Simulation summary

With GGA-PBEsol, we obtain for AgNiI₄ (space group C2, no. 5) a largest spin moment on one atom of 1.114 μB.
With PET-OMat-S (machine-learned potential), we obtain for YRu₂Cu₃ (space group P6/mmm, no. 191) a formation energy of 0.01 eV per atom.
Calculations on Ca2ZnO3 (space group Immm) with r²SCAN yield a mean electron effective mass of 0.38 electron masses.
Calculations on Ta2Co3NiSi4 (space group C222) (on the lattice of Hf2Co3NiSi4) with GGA-PBEsol yield an elastic Debye temperature of 429.9 K.
With SevenNet-l3i5 (machine-learned potential), we obtain for ZrNbO4 (space group R-3m) (remark: without LO-TO splitting) a highest zone-center phonon frequency of 533 cm⁻¹.
With HSE, we obtain for SrMgLiSi₂ (space group P4₂/mmc, no. 131) (at the lattice parameters of SrMgZnSi₂) a calculated band gap of 0.00 eV.
With r²SCAN, we obtain for Rb₃Na₆SbAs₂O₁₂ (space group I222, no. 23) a calculated smallest direct gap of 3.713 eV.
Calculations on NiSiP2 (space group Ima2) with PBEsol+DMFT yield a largest lasting moment of a d shell in the paramagnet of 0.116 μB, a largest instantaneous moment of a d shell of 1.032 μB and a mass enhancement of the quasiparticles of 1.215.
Calculations on In6N3PAs2 (space group P3m1) (P3m1 order with 0% unlike pairs) with GGA-PBEsol yield a density of states within about 0.4 eV of the Fermi level of 0.112 states/eV per atom and an energy relative to the P3m1 order with 33% unlike pairs of -22.14 meV/atom.
Calculations on ScZrNO₂ (space group Imma, no. 74) with TASK yield a median energy of the optical transitions of 6.461 eV.
Calculations on CdGa₄Sb₄Se (space group R3m, no. 160) (+0.8% biaxial strain parallel to (0001)) with PET-MAD-S 1.6 (machine-learned potential) yield an energy relative to the unstrained cell of 1.177 meV/atom and a mean in-plane stress, positive in tension of 0.800 GPa.
Calculations on SnPb₂STe₂ (space group C2/m, no. 12) (atomic ordering with C2/m symmetry) with r²SCAN (remark: doubtful: the gap is so narrow that the bands may be inverted) yield a hole mass (harmonic mean over directions) of 0.093 m_e.
With r²SCAN, we obtain for MnReIr₈ (space group P4/m, no. 83) (up-up-down spin configuration) a largest spin moment on one atom of 3.608 μB.
Calculations on Rb₂Al₂Se₃S (space group Pm, no. 6) with GGA-PBEsol yield a median energy of the optical transitions of 6.278 eV.
Calculations on HfZrCo₄ (space group F4̄3m, no. 216) with PBEsol+DMFT yield a largest lasting moment of a d shell in the paramagnet of 0.249 μB, a largest instantaneous moment of a d shell of 1.478 μB and a mass enhancement of the quasiparticles of 1.419.
Calculations on CH4N2S (space group P21/c) with vdW-DF-C09 yield a calculated band gap of 4.30 eV.